Calculated properties

At the PBE0-D3(BJ)//ωB97X-D3(BJ) level, gaseous BeF2 (name: beryllium difluoride) (remark: not checked against measurements; the ion is at best metastable) shows an adiabatic EA of 0.09 eV and an anion vertical electron detachment energy (VEDE) of 0.70 eV.

According to CCSD(T)//ωB97X-D3(BJ), gaseous Co(O)H2 (name: dihydridooxocobalt) (remark: not checked against measurements; spin-contaminated; a species has a lower, rearranged form; a ground state's spin is unsure; the neutral has a lower form) has an adiabatic EA of 2.38 eV.